Computed values

Calculations on tetragonal Cu₃NiHf₈ (P4/mmm, No. 123) with DFT-PBEsol yield an electronic density of states near the Fermi level (within about 0.4 eV) of 0.612 states/eV per atom. With hybrid DFT (HSE06), we obtain for trigonal Zn₂Cd₃MgS₆ (P3m1, No. 156) an average volume per atom of 23.2 Å³/atom. Calculations on cubic TaK₂Br₆ (Fm3̄m, No. 225) with DFT (r2SCAN) yield a formation energy of -1.56 eV/atom. With DFT (r2SCAN), we obtain for monoclinic Co₇V₃ (C2/m, No. 12) (under biaxial strain of -0.5% in the (100) plane) a distance from V to its farthest first-shell neighbor of 2.711 angstrom and an ε⊥ (normal to the (100) plane) of 0.388 %. With r²SCAN+D3(BJ), we obtain for trigonal Al₆Se₅S (P3m1, No. 156) (under biaxial strain of +1.5% in the (0001) plane) an average volume per atom of 24.8 Å³/atom. With hybrid DFT (HSE06), we obtain for rhombohedral CrTlF₆ (R3̄, No. 148) a theoretical band gap of 3.82 eV. With r²SCAN+rVV10, we obtain for CoGe2 (C2/m) (+3% biaxial strain in the (001) plane) an electronic density of states near the Fermi level (within about 0.2 eV) of 0.522 states/eV per atom. With r²SCAN+rVV10, we obtain for monoclinic C₄H₈N₂S₂ (C2/c, No. 15) (at a pressure of 6 GPa) a theoretical Eg (direct) of 3.892 eV.